Simulation summary

a-InGaZnO4 model prepared by cooling at 3 K/ps, O atom (bonded to 1 In, 1 Ga and 1 Zn; to 1 In, 1 Ga and 2 Zn without the defect; 2.25 Å from the defect) at an O vacancy (charge +2; the missing O was bonded to 1 In, 1 Ga and 2 Zn; nearest metals Zn at 2.2 Å, In at 2.5 Å, Ga at 2.7 Å, Zn at 3.0 Å and In at 3.5 Å) | LAK on r²SCAN geometries (remark: such values missed their lab check; a learned potential made the glass; includes a lasting rearrangement of the glass) | ¹⁷O NMR quadrupolar coupling parameter C_Q: -1.90 MHz
amorphous In-Ga-Zn oxide (In:Ga:Zn = 3:1:2), O atom (bonded to 3 In and 1 Zn at 2.12 to 2.24 Å), defect-free, quenched sample 7 | HSE06 on r²SCAN geometries (remark: such values missed their lab check; a learned potential made the glass) | ¹⁷O NMR quadrupolar coupling parameter C_Q: -3.15 MHz
amorphous In-Ga-Zn oxide (In:Ga:Zn = 5:1:3), O atom (bonded to 1 Ga and 2 Zn; 1.81 Å from the defect) at interstitial H (charge -1; as a hydroxyl; nearest metals Zn at 2.4 Å, Zn at 2.4 Å, In at 2.7 Å, In at 2.7 Å and Ga at 2.7 Å) | LAK on r²SCAN geometries (remark: such values missed their lab check; a learned potential made the glass; it may ionize in a larger cell; metals trap two of the electrons, and in HSE06 such forms are almost never as stable as charge +1) | ¹⁷O NMR quadrupolar coupling parameter C_Q: 4.47 MHz
amorphous InGaO_x (In/Ga = 1/1), O atom (bonded to 3 Ga; 2.66 Å from the defect) at an O vacancy (charge +2; the missing O was bonded to 2 In and 1 Ga; nearest metals In at 2.2 Å, In at 2.4 Å, Ga at 2.8 Å, Ga at 3.1 Å and Ga at 3.4 Å) | DFT-r2SCAN (remark: such values missed their lab check; a learned potential made the glass; includes a lasting rearrangement of the glass) | ¹⁷O NMR quadrupolar coupling parameter C_Q: 4.50 MHz | asymmetry parameter of the nuclear quadrupole interaction: 0.31
amorphous In-Ga oxide (In:Ga = 3:1), O atom (bonded to 3 In and 1 Ga at 1.90 to 2.30 Å), defect-free, quenched sample 2 | HSE06 on r²SCAN geometries (remark: such values missed their lab check; a learned potential made the glass; the sign means little, as η is near 1) | ¹⁷O NMR quadrupolar coupling parameter C_Q: -2.05 MHz
amorphous 2:1:1 indium-gallium-zinc oxide, O atom (bonded to 1 In, 1 Ga and 1 Zn at 1.84 to 2.06 Å), defect-free, quenched sample 7 | r²SCAN with semicore states (remark: such values missed their lab check; a learned potential made the glass) | ¹⁷O NMR quadrupolar coupling parameter C_Q: 6.09 MHz